{"compound": "tetragonal La2Ni4GaAs3", "space_group": "P-4m2", "method": "DFT (r2SCAN)", "resistivity times mean free path along worst axis [×10⁻¹⁶ Ω m²]": 26.7}
{"compound": "tetragonal SrPt2AlSi", "space_group": "I-4m2", "method": "DFT (r2SCAN)", "resistivity times mean free path along worst axis [×10⁻¹⁶ Ω m²]": 33.7}
{"compound": "tetragonal Ba2Ag4Zn3Sn", "space_group": "P-4m2", "method": "DFT (r2SCAN)", "resistivity times mean free path along worst axis [×10⁻¹⁶ Ω m²]": 40.4}
{"compound": "Y2PtSn", "space_group": "P21/m", "method": "DFT (r2SCAN)", "resistivity times mean free path along worst axis [×10⁻¹⁶ Ω m²]": 128}
{"compound": "CaMnCuGe2", "space_group": "I-4m2", "method": "DFT (r2SCAN)", "resistivity times mean free path along worst axis [×10⁻¹⁶ Ω m²]": 127}
{"compound": "orthorhombic TiMnCo", "space_group": "Imma", "method": "DFT (r2SCAN)", "resistivity times mean free path along worst axis [×10⁻¹⁶ Ω m²]": 20.5, "spin polarisation of current [%]": 32}
{"compound": "orthorhombic Pd8Bi2Sb", "space_group": "Immm", "method": "DFT (r2SCAN)", "resistivity times mean free path along worst axis [×10⁻¹⁶ Ω m²]": 21.2}
{"compound": "La6CoRh2Au", "space_group": "R3", "method": "DFT (r2SCAN)", "resistivity times mean free path along worst axis [×10⁻¹⁶ Ω m²]": 34.5}
{"compound": "Ba2In2Sn", "space_group": "C2/m", "method": "DFT (r2SCAN)", "resistivity times mean free path along worst axis [×10⁻¹⁶ Ω m²]": 201}
{"compound": "monoclinic Sc2Hf4C3S3", "space_group": "C2/c", "method": "DFT (r2SCAN)", "resistivity times mean free path along worst axis [×10⁻¹⁶ Ω m²]": 133}
{"compound": "monoclinic Na2YMnSe4", "space_group": "P2/m", "method": "DFT (r2SCAN)", "resistivity times mean free path along worst axis [×10⁻¹⁶ Ω m²]": 143, "spin polarisation of current [%]": 100}
{"compound": "Y3Rh2Ir", "space_group": "P-3m1", "method": "DFT (r2SCAN)", "resistivity times mean free path along worst axis [×10⁻¹⁶ Ω m²]": 18.6}
{"compound": "Co2NiZnC", "space_group": "P4/mmm", "method": "DFT (r2SCAN)", "resistivity times mean free path along worst axis [×10⁻¹⁶ Ω m²]": 124}
{"compound": "tetragonal Y4Ni3RuSi4", "space_group": "P-4m2", "method": "DFT (r2SCAN)", "resistivity times mean free path along worst axis [×10⁻¹⁶ Ω m²]": 41.5, "spin polarisation of current [%]": 30}
{"compound": "orthorhombic Y2AgTe", "space_group": "Cmcm", "method": "r2SCAN+rVV10", "resistivity times mean free path along worst axis [×10⁻¹⁶ Ω m²]": 68.0}
{"compound": "orthorhombic Hf3Ti2In", "space_group": "Cmmm", "method": "DFT (r2SCAN)", "resistivity times mean free path along worst axis [×10⁻¹⁶ Ω m²]": 39.7}